Calculated properties

DD-PBE0 on HSE06 geometries predicts that the W$_{\mathrm{i}}$ defect in 4H-silicon carbide [P6$_{3}$mc] (4H polytype, charge +3, spin 1/2, about Cs symmetry, nucleus: W with 6 C at 1.98 to 2.48 Å and 5 Si at 2.25 to 2.50 Å, part of the defect and with the most spin) has a net spin within the atom's Voronoi cell of 0.397 electrons.
r2SCAN+rVV10//rev-vdW-DF2 predicts that CH3I adsorbed on Si-terminated C49-TiSi2(021) (axes a < c < b) (remark: the same calculation in rev-vdW-DF2 missed its lab check) has an energy of adsorption (negative = exothermic) of -0.54 eV and a formation energy relative to CH$_{4}$(g), HI(g) and H$_{2}$(g) of 0.19 eV.
transition-state theory on ωB97M-V//r2SCAN+rVV10 predicts that the reaction O-[C3H9Si]* + MoO2Cl2 → O-MoOCl2(O[C3H9Si])* at a full inhibitor layer of (dimethylamino)trimethylsilane (bound by SiMe3(NMe2) + H* → SiC3H9* + C2H7N; 2.7 per nm²), less one molecule per cell, on amorphous MoO3 with 4.1 OH per nm² (a model of molybdenum's native oxide) (1.46 nm² cell, gas at 10 Pa) (remark: not checked against measurements; from a constrained structure, not a true saddle; one patch of a glass that a learned potential made; with estimated vibrations) has a common logarithm of the forward reaction rate coefficient (per second, from the adsorbed state) at 400 °C of -5.4.
DFT-HSE06 gives V_O in an Mo(110)/m-HfO$_{2}$(010)/Mo(110) stack with 5.6 extra O atoms per nm² (9.4 angstrom from the electrode's outer atomic plane at interface no. 1, inside monoclinic HfO$_{2}$, bonding partners 4 Hf, 9.4×10¹³ per square centimetre) (remark: one site in one model; not checked against measurements) a formation energy with E$_{F}$ at the electrode Fermi level, relative to O$_{2}$ molecules of 6.48 eV, a ΔE$_{scav}$ for O from this site to an interstitial position in the bulk-like part of the electrode (< 0 favourable) of 5.97 eV and a ΔE for O transfer from this site to the nearest interface (negative = exothermic) of 2.79 eV.
HSE06 on r2SCAN geometries gives an O atom (bonded to 3 In and 1 Ga at 2.11 to 2.28 Å) in amorphous In-Ga oxide (In:Ga = 1:1) (defect-free, quenched sample 4) (remark: such values missed their lab check; a learned potential made the glass) a ¹⁷O quadrupole coupling C_Q (eQV_zz/h) of -2.53 MHz.
LAK on r2SCAN geometries predicts that a Ga atom (bonded to 4 O; 3.67 Å from the defect) at an O vacancy holding one H (charge -1; as H on metal; the missing O was bonded to 1 Ga and 2 Zn; nearest metals Zn at 1.3 Å, Zn at 1.6 Å, Ga at 1.7 Å, In at 3.1 Å and Zn at 3.5 Å) in InGaZnO$_{4}$ in a low-density amorphous state at 5.24 g/cm³ (remark: such values missed their lab check; a learned potential made the glass; metals trap two of the electrons, and in HSE06 such forms are almost never as stable as charge +1; the sign means little, as η is near 1) has a NQCC C_Q for Ga-71 of 14.0 MHz.
DFT-PBEsol predicts that Sc-doped wurtzite GaN with Sc on 33.3% of cation sites, confined to alternate (0001) planes (no external stress, supercell composition Ga$_{32}$Sc$_{16}$N$_{48}$) has an a-axis length of 3.294 Å and a cell length c of 5.231 Å.
PBEsol on HSE06 geometries predicts that C on Si's site next to F on O's site in α-quartz SiO2 [P3221] (charge 0, spin 1/2, about C1 symmetry, nucleus: Si with 4 O at 1.61 to 1.64 Å, 2.66 Å from the atom with the most spin) has a net spin within the atom's Voronoi cell of 0.006 electrons.
rev-vdW-DF2//r2SCAN+rVV10 predicts that isopropoxodimethylaluminium adsorbed on a full inhibitor layer of acetic acid (bound by AcOH → C2H3O2* + ½ H2; 7.4 per nm²), less one molecule per cell, on clean (110) surface of tungsten (supercell area of 1.48 nm²) (remark: not checked against measurements; a better pose may have been missed; the adsorbed precursor has a lower state, perhaps behind a barrier) has an E$_{ads}$ of the molecule (negative = bound) of -0.37 eV.
DFT-r2SCAN predicts that an O vacancy holding one H in amorphous Ga-Zn oxide (Ga:Zn = 1:1) (Fermi energy set to the CBM, with respect to ½O$_{2}$ and ½H$_{2}$) (remark: a learned potential made the glass; not checked against measurements) has a site-to-site variation (standard deviation) of ΔH$_{f}$ for the defect with charge +1 of 0.36 eV.
DFT-r2SCAN predicts that an O vacancy with added 2 H near the interface of HfO2 on Si(001) (0.3 Å into the amorphous HfO2 from interface 1, the upper (001) face of Si against HfO2) (remark: one site in one model; not checked against measurements) has an E$_{b}$ relative to 2 free H atoms (positive if bound), at fixed charge q = +1 of 4.58 eV.
RPBE//rev-vdW-DF2 predicts that the reaction Zr(N(CH3)2)4* + H* → Zr(N(CH3)2)3* + HN(CH3)2* on Si-terminated ZrSi2(021) (axes c < a < b) (remark: this method puts whole depositions too far uphill) has a Δ$_{r}$E for separately adsorbed species of -0.21 eV.
HSE06 (partly with r2SCAN force constants) + T-matrix and Boltzmann transport predicts that Mn on Mg's site in MgO [Fm-3m] (neutral, 5 unpaired electrons, 1e20 defects/cm³) (remark: the same calculation in r2SCAN missed its lab check; leaves out scattering by the defect's spin or reorientation) has an average defect scattering rate of 2 THz phonons from mass contrast alone of 0.17 ns⁻¹, an average defect scattering rate of 3 THz phonons from mass contrast alone of 1.1 ns⁻¹, an average defect scattering rate of 4 THz phonons from mass contrast alone of 5.8 ns⁻¹, an average defect scattering rate of 6 THz phonons from mass contrast alone of 120 ns⁻¹, an average defect scattering rate of 8 THz phonons from mass contrast alone of 42 ns⁻¹ and an average defect scattering rate of 12 THz phonons from mass contrast alone of 17 ns⁻¹.
ωB97M(2) with measured sublimation enthalpies and rev-vdW-DF2's formation energy of the solid gives the reaction WCl5(g) + 9/2 SiH2Cl2(g) → WSi2(s) + 5/2 SiCl2(g) + 9 HCl(g) (remark: the same calculation in ωB97M-V missed its lab check) a reaction enthalpy at 298 K of 5.87 eV.
transition-state theory with Eckart tunneling on CCSD(T)//ωB97X-D3(BJ) predicts that the B(CH$_{2}$)(CH$_{3}$)$_{2}$ + H$_{2}$ abstraction channel of the gas-phase H + B(CH$_{3}$)$_{3}$ reaction (remark: this method's rates of abstraction were about tenfold off measurements) has a log₁₀ of the rate coefficient in cm³ molecule⁻¹ s⁻¹ at 100 °C in the high-pressure limit of -13.7, a log₁₀ of the rate coefficient in cm³ molecule⁻¹ s⁻¹ at 200 °C in the high-pressure limit of -13.0, a log₁₀ of the rate coefficient in cm³ molecule⁻¹ s⁻¹ at 300 °C in the high-pressure limit of -12.5 and a log₁₀ of the rate coefficient in cm³ molecule⁻¹ s⁻¹ at 400 °C in the high-pressure limit of -12.1.
r2SCAN+rVV10 predicts that the band of the scissor of NH2 bonded to Al (6 modes per cell) at the reacting site before the step N-H* + HfCl4 → N-HfCl3* + HCl on NH$_{2}$/H-terminated AlN(10-10) (one NH$_{2}$ on each surface Al, one H on each surface N) (simulation cell of 0.9 nm²) has a harmonic band position averaged over modes with intensities as weights of 1557 cm⁻¹ and a harmonic wavenumber after deuteration (H → D) of 1151 cm⁻¹.
optB88-vdW//rev-vdW-DF2 predicts that Br loss from SiBr$_{4}$* to give SiBr$_{3}$* and Br* on the Si-terminated (210) facet of HfSi (axis convention b < c < a) (remark: not checked against measurements) has a Δ$_{r}$E for separately adsorbed species of -2.48 eV.
r2SCAN on r2SCAN+rVV10 geometries gives a C atom (bonded to H, 2 C and Sr; one of 10 alike) of gaseous bis(cyclopentadienyl)strontium (SrCp2) (isolated gas-phase molecule) a net Bader charge of the carbon atom in the ground state of -0.26 e, a final-state partial charge on C from Bader analysis, including the charge of the core hole of -1.27 e and a range (max − min) of C 1s shifts over like atoms in the initial-state approximation of 0.06 eV.
LAK gives Rh$_{2}$Ge [Pnma] (structure optimized with r2SCAN, axes chosen so that c > a > b) a resistivity–mean free path product for transport along a, constant-λ approximation of 16.7 ×10⁻¹⁶ Ω m², a product of bulk resistivity and electron mean free path for current along b, with constant mean free path of 15.8 ×10⁻¹⁶ Ω m², a (ρ₀λ)_c, constant mean free path of 12.7 ×10⁻¹⁶ Ω m² and a ρλ (constant λ, from direction-averaged σ) of 14.9 ×10⁻¹⁶ Ω m².
optB88-vdW//r2SCAN+rVV10 gives triethylaluminium adsorbed on a full inhibitor layer of butanethiol (bound by BuSH → C4H9S* + ½ H2; 5.9 per nm²) on clean (110) surface of molybdenum (supercell area of 1.54 nm²) (remark: not checked against measurements) an E$_{ads}$ of the molecule (negative = bound) of -0.72 eV.
DFT-r2SCAN predicts that C at 7.9 atoms per nm² sandwiched by CsCl-type RuAl(110) on either side (bottom-to-top order, close-packed directions parallel) (remark: this method missed its lab check; an idealized interface; it has moments that may be an artifact; a lower structure may exist) has a minimum work of separation of 4.15 J m-2.
r2SCAN on r2SCAN+rVV10 geometries gives the reaction Si-N + H2S → Si-SH + H-N of one molecule with one Si-N bond in non-crystalline Si$_{3}$N$_{4}$ (attack on the Si of an SiN4 unit at one 1.82 Å bond chosen for a low saddle point, leaving N shared by 3 Si at 90° and 134° to that bond) (remark: not checked against measurements; a learned potential made the glass; other bonds change too; the molecule is no longer intact at the start) an insertion energy of the intact molecule from the gas phase to a site beside the bond in the empty glass of 3.31 eV.
ωB97M-V//PBE0-D3(BJ) gives gaseous WHCl3 a ground-state spin multiplicity, M = 2S + 1 of 3.
RPBE at r2SCAN's lattice predicts that interstitial O in bixbyite In2O3 [Ia-3] (charge +2, C1 symmetry, local vibrational mode: the 2nd highest of 2, an asymmetric O-O-O stretch) (remark: its lab check passed, but had no case like this) has a harmonic vibrational wavenumber of 710 cm⁻¹.